Relaxed structures from a DFT study of SiH3Cl adsorbed on Si-terminated NbSi2(10-12) precovered with 6.5 Br per nm²

They can include metastable forms and reference structures, such as a clean host or a free molecule. Learned potentials proposed many of the starting structures, and made any amorphous part.

A slab (Br10ClH3Nb27Si61), relaxed in rev-vdW-DF2 with the first 45 atoms held:
102
Lattice="14.3393 0 0 -4.658 10.7008 0 0 0 25" pbc="T T F"
Si 10.837 1.617 6
Si 6.56 2.243 6.037
Si -0.275 5.184 6
Si 9.787 5.81 6.037
Si 2.952 8.751 6
Si -1.325 9.377 6.037
Si 13.782 0.504 6.487
Si 2.67 4.071 6.487
Si 5.897 7.638 6.487
Nb 8.364 0.541 6.881
Si 4.105 1.081 6.863
Nb 11.592 4.108 6.881
Si 7.332 4.648 6.863
Nb 0.479 7.674 6.881
Si 10.559 8.215 6.863
Nb 0.284 2.986 7.313
Nb 3.511 6.553 7.313
Nb 6.738 10.12 7.313
Nb 1.702 0.082 7.744
Nb 4.929 3.648 7.744
Nb 8.156 7.215 7.744
Si 9.119 3.031 7.763
Si -1.993 6.598 7.763
Si 1.234 10.165 7.763
Si 12.238 1.901 8.138
Si 1.126 5.468 8.138
Si 4.353 9.035 8.138
Si 6.803 2.023 8.588
Si 2.526 2.649 8.626
Si 10.03 5.59 8.588
Si 5.753 6.216 8.626
Si -1.082 9.157 8.588
Si 8.981 9.783 8.626
Si 9.748 0.911 9.076
Si -1.364 4.478 9.076
Si 1.863 8.045 9.076
Nb 4.331 0.947 9.47
Si 0.071 1.487 9.451
Nb 7.558 4.514 9.47
Si 3.298 5.054 9.451
Nb 10.785 8.081 9.47
Si 6.525 8.621 9.451
Nb 10.589 3.393 9.901
Nb -0.523 6.96 9.901
Nb 2.704 10.526 9.901
Nb 12.009 0.493 10.274
Si 5.077 3.423 10.324
Nb 0.898 4.079 10.341
Si 8.322 7.003 10.321
Nb 4.13 7.63 10.29
Si -2.803 10.583 10.352
Si 8.208 2.299 10.705
Si 11.391 5.873 10.683
Si 0.336 9.412 10.722
Si 1.756 6.685 11.118
Si 4.958 10.202 11.138
Si 12.848 3.069 11.2
Si 5.958 5.986 11.202
Si 9.172 9.567 11.242
Si 2.672 2.42 11.27
Si 8.934 4.893 11.739
Si 5.738 1.315 11.754
Si -2.142 8.454 11.774
Nb 0.238 1.379 12.04
Nb 3.568 4.995 11.961
Si -0.821 5.41 12.011
Nb 6.737 8.523 11.985
Si 2.604 8.991 12.105
Si 10.426 1.833 12.158
Nb 3.39 0.185 12.446
Nb 6.572 3.787 12.419
Nb 9.804 7.354 12.428
Nb 8.007 0.787 12.844
Nb 11.162 4.384 12.821
Si 12.206 0.204 12.874
Si 4.446 7.519 12.881
Nb 0.17 7.861 12.871
Si 1.268 4.91 12.976
Si 4.237 2.776 13.093
Si 7.427 6.339 13.124
Si -3.643 9.909 13.152
Si 8.849 3.119 13.499
Si -2.223 6.657 13.51
Si 1.056 10.191 13.496
Si 12.479 2.382 13.825
Si 5.253 9.911 13.752
Si 2.411 6.821 13.949
Br 0.681 2.973 14.362
Br 6.404 5.147 14.9
Br 9.745 8.616 14.917
Br 3.61 1.476 14.965
Br 9.888 4.219 15.293
Br -1.01 7.461 15.342
Br 6.93 0.284 15.356
Br 5.609 9.224 15.914
Br 12.292 1.662 16.034
Br 2.742 6.32 16.143
H 0.98 0.569 16.163
Si 0.981 0.406 17.636
Cl -1.875 10.192 18.131
H 9.556 10.219 18.08
H 0.928 1.727 18.316

A slab (Br10ClH3Nb27Si61), relaxed in rev-vdW-DF2 with the first 45 atoms held:
102
Lattice="14.3393 0 0 -4.658 10.7008 0 0 0 25" pbc="T T F"
Si 10.837 1.617 6
Si 6.56 2.243 6.037
Si -0.275 5.184 6
Si 9.787 5.81 6.037
Si 2.952 8.751 6
Si -1.325 9.377 6.037
Si 13.782 0.504 6.487
Si 2.67 4.071 6.487
Si 5.897 7.638 6.487
Nb 8.364 0.541 6.881
Si 4.105 1.081 6.863
Nb 11.592 4.108 6.881
Si 7.332 4.648 6.863
Nb 0.479 7.674 6.881
Si 10.559 8.215 6.863
Nb 0.284 2.986 7.313
Nb 3.511 6.553 7.313
Nb 6.738 10.12 7.313
Nb 1.702 0.082 7.744
Nb 4.929 3.648 7.744
Nb 8.156 7.215 7.744
Si 9.119 3.031 7.763
Si -1.993 6.598 7.763
Si 1.234 10.165 7.763
Si 12.238 1.901 8.138
Si 1.126 5.468 8.138
Si 4.353 9.035 8.138
Si 6.803 2.023 8.588
Si 2.526 2.649 8.626
Si 10.03 5.59 8.588
Si 5.753 6.216 8.626
Si -1.082 9.157 8.588
Si 8.981 9.783 8.626
Si 9.748 0.911 9.076
Si -1.364 4.478 9.076
Si 1.863 8.045 9.076
Nb 4.331 0.947 9.47
Si 0.071 1.487 9.451
Nb 7.558 4.514 9.47
Si 3.298 5.054 9.451
Nb 10.785 8.081 9.47
Si 6.525 8.621 9.451
Nb 10.589 3.393 9.901
Nb -0.523 6.96 9.901
Nb 2.704 10.526 9.901
Nb 12.006 0.495 10.278
Si 5.048 3.429 10.316
Si 8.339 7.026 10.325
Nb 4.119 7.628 10.295
Si -2.809 10.574 10.343
Nb 0.899 4.089 10.355
Si 8.21 2.296 10.674
Si 11.417 5.867 10.686
Si 0.341 9.41 10.735
Si 4.972 10.169 11.123
Si 12.859 3.071 11.198
Si 5.907 5.962 11.165
Si 1.729 6.678 11.158
Si 9.185 9.563 11.169
Si 2.665 2.449 11.311
Si 5.731 1.354 11.693
Si 8.966 4.85 11.693
Si -2.141 8.413 11.698
Nb 3.557 4.987 11.967
Nb 0.239 1.347 12.052
Si 10.411 1.861 12.135
Si -0.824 5.447 12.108
Nb 6.777 8.524 12.106
Si 2.625 8.987 12.137
Nb 3.389 0.173 12.437
Nb 6.55 3.768 12.379
Nb 9.799 7.347 12.434
Nb 7.999 0.821 12.79
Nb 11.16 4.388 12.8
Si 12.157 0.313 12.865
Si 4.438 7.501 12.904
Nb 0.115 7.979 12.929
Si 1.276 4.814 13.031
Si 7.42 6.2 13.001
Si -3.629 9.834 13.12
Si 4.202 2.751 13.252
Si 1.099 10.315 13.422
Si 8.837 3.129 13.482
Si -2.209 6.641 13.713
Si 5.235 10.033 13.747
Si 12.505 2.438 13.891
Si 2.332 6.819 13.942
H 3.082 0.676 14.18
Br 0.741 2.802 14.37
Br 8.337 8.397 14.476
Si -1.085 9.763 14.732
H -0.332 8.298 14.783
Br 6.425 5.173 14.852
Br 6.871 0.495 15.279
Br 9.849 4.196 15.271
Br 4.004 2.863 15.558
Cl -3.092 9.412 15.569
Br -1.666 6.176 15.929
Br 5.38 9.466 15.963
H -0.467 10.243 15.993
Br 12.346 1.709 16.073
Br 2.687 6.509 16.158

A slab (Br10ClH3Nb27Si61), relaxed in rev-vdW-DF2 with the first 45 atoms held:
102
Lattice="14.3393 0 0 -4.658 10.7008 0 0 0 25" pbc="T T F"
Si 10.837 1.617 6
Si 6.56 2.243 6.037
Si -0.275 5.184 6
Si 9.787 5.81 6.037
Si 2.952 8.751 6
Si -1.325 9.377 6.037
Si 13.782 0.504 6.487
Si 2.67 4.071 6.487
Si 5.897 7.638 6.487
Nb 8.364 0.541 6.881
Si 4.105 1.081 6.863
Nb 11.592 4.108 6.881
Si 7.332 4.648 6.863
Nb 0.479 7.674 6.881
Si 10.559 8.215 6.863
Nb 0.284 2.986 7.313
Nb 3.511 6.553 7.313
Nb 6.738 10.12 7.313
Nb 1.702 0.082 7.744
Nb 4.929 3.648 7.744
Nb 8.156 7.215 7.744
Si 9.119 3.031 7.763
Si -1.993 6.598 7.763
Si 1.234 10.165 7.763
Si 12.238 1.901 8.138
Si 1.126 5.468 8.138
Si 4.353 9.035 8.138
Si 6.803 2.023 8.588
Si 2.526 2.649 8.626
Si 10.03 5.59 8.588
Si 5.753 6.216 8.626
Si -1.082 9.157 8.588
Si 8.981 9.783 8.626
Si 9.748 0.911 9.076
Si -1.364 4.478 9.076
Si 1.863 8.045 9.076
Nb 4.331 0.947 9.47
Si 0.071 1.487 9.451
Nb 7.558 4.514 9.47
Si 3.298 5.054 9.451
Nb 10.785 8.081 9.47
Si 6.525 8.621 9.451
Nb 10.589 3.393 9.901
Nb -0.523 6.96 9.901
Nb 2.704 10.526 9.901
Nb 12.016 0.499 10.302
Si 5.054 3.447 10.338
Nb 0.895 4.08 10.304
Si 8.326 7.022 10.32
Nb 4.117 7.643 10.34
Si -2.791 10.564 10.325
Si 8.22 2.273 10.693
Si 11.448 5.868 10.709
Si 0.276 9.425 10.703
Si 12.849 3.068 11.132
Si 9.217 9.575 11.15
Si 4.999 10.22 11.104
Si 5.849 5.955 11.217
Si 1.709 6.62 11.248
Si 2.71 2.453 11.261
Si 5.743 1.354 11.713
Si 8.986 4.836 11.708
Si -2.182 8.41 11.707
Nb 0.296 1.397 12.002
Nb 3.472 4.928 12.014
Si 2.419 8.954 12.006
Si 10.459 1.879 12.073
Nb 6.856 8.568 12.079
Si -0.752 5.435 12.208
Nb 3.384 0.199 12.429
Nb 6.596 3.73 12.391
Nb 9.783 7.351 12.42
Nb 8.05 0.738 12.826
Nb 11.211 4.359 12.809
Si 12.304 0.501 12.902
Si 1.085 3.87 12.921
Nb 0.006 8.011 12.921
Si 7.438 6.193 12.974
Si 4.504 8.473 12.993
Si -3.64 9.897 13.133
Si 4.187 2.744 13.289
Si 1.079 10.31 13.445
Si 8.912 3.051 13.477
Si -2.315 6.66 13.731
Si -1.151 2.873 13.76
Si 5.599 10.504 13.924
Si 1.247 6.017 13.998
H 3.123 0.712 14.176
Br 3.842 6.49 14.328
Br 8.353 8.434 14.453
Si -1.127 9.773 14.724
H -0.343 8.282 14.783
Br 6.78 5.024 14.907
Br 6.919 0.405 15.3
Br 10.099 3.808 15.318
Cl -3.2 9.653 15.526
Br 3.956 2.851 15.587
Br -0.829 2.252 15.935
Br -2.233 6.495 16.035
H -0.515 10.214 16.003
Br 1.207 5.44 16.201
Br 5.824 10.158 16.162

A slab (Br10ClH3Nb27Si61), relaxed in rev-vdW-DF2 with the first 45 atoms held:
102
Lattice="14.3393 0 0 -4.658 10.7008 0 0 0 25" pbc="T T F"
Si 10.837 1.617 6
Si 6.56 2.243 6.037
Si -0.275 5.184 6
Si 9.787 5.81 6.037
Si 2.952 8.751 6
Si -1.325 9.377 6.037
Si 13.782 0.504 6.487
Si 2.67 4.071 6.487
Si 5.897 7.638 6.487
Nb 8.364 0.541 6.881
Si 4.105 1.081 6.863
Nb 11.592 4.108 6.881
Si 7.332 4.648 6.863
Nb 0.479 7.674 6.881
Si 10.559 8.215 6.863
Nb 0.284 2.986 7.313
Nb 3.511 6.553 7.313
Nb 6.738 10.12 7.313
Nb 1.702 0.082 7.744
Nb 4.929 3.648 7.744
Nb 8.156 7.215 7.744
Si 9.119 3.031 7.763
Si -1.993 6.598 7.763
Si 1.234 10.165 7.763
Si 12.238 1.901 8.138
Si 1.126 5.468 8.138
Si 4.353 9.035 8.138
Si 6.803 2.023 8.588
Si 2.526 2.649 8.626
Si 10.03 5.59 8.588
Si 5.753 6.216 8.626
Si -1.082 9.157 8.588
Si 8.981 9.783 8.626
Si 9.748 0.911 9.076
Si -1.364 4.478 9.076
Si 1.863 8.045 9.076
Nb 4.331 0.947 9.47
Si 0.071 1.487 9.451
Nb 7.558 4.514 9.47
Si 3.298 5.054 9.451
Nb 10.785 8.081 9.47
Si 6.525 8.621 9.451
Nb 10.589 3.393 9.901
Nb -0.523 6.96 9.901
Nb 2.704 10.526 9.901
Nb 12.01 0.512 10.339
Si 5.096 3.435 10.324
Nb 0.903 4.062 10.29
Si 8.309 7.016 10.349
Nb 4.122 7.626 10.27
Si -2.808 10.557 10.326
Si 8.162 2.307 10.688
Si 11.449 5.845 10.718
Si 0.323 9.434 10.705
Si 12.868 3.115 11.119
Si 1.731 6.635 11.136
Si 2.732 2.418 11.206
Si 5.942 5.999 11.239
Si 4.961 10.205 11.199
Si 9.127 9.554 11.268
Si 5.708 1.328 11.745
Si 8.969 4.888 11.77
Si -2.146 8.451 11.752
Nb 0.341 1.426 11.964
Si 10.293 1.844 12.016
Nb 3.508 4.955 11.986
Nb 6.689 8.513 12.033
Si -0.621 5.423 12.106
Si 2.543 8.966 12.158
Nb 3.345 0.218 12.424
Nb 6.575 3.793 12.436
Nb 9.844 7.319 12.439
Nb 7.938 0.815 12.829
Nb 0.122 7.922 12.841
Si 1.219 3.948 12.881
Nb 11.28 4.301 12.866
Si 4.321 7.335 12.866
Si 12.379 1.331 12.978
Si 4.204 2.775 13.13
Si 7.471 6.346 13.143
Si -3.654 9.903 13.1
Si 8.886 3.095 13.511
Si -2.171 6.628 13.489
Si 0.967 10.25 13.501
Si 2.02 6.34 13.749
Si 4.604 9.512 13.824
Si -0.823 3.253 13.943
Br 7.139 10.071 14.338
Br 3.185 1.578 14.904
Br 6.536 5.106 14.935
Br 10.025 8.58 14.966
Br 6.676 0.623 15.307
Br 10.103 3.934 15.338
Br -0.963 7.429 15.352
Br 2.361 5.649 15.912
Br 4.458 8.724 16.004
Br -0.485 2.761 16.14
H 10.506 1.058 16.718
Cl 7.851 10.064 17.984
Si 10.956 0.734 18.097
H 11.472 1.952 18.775
H 9.853 0.122 18.882
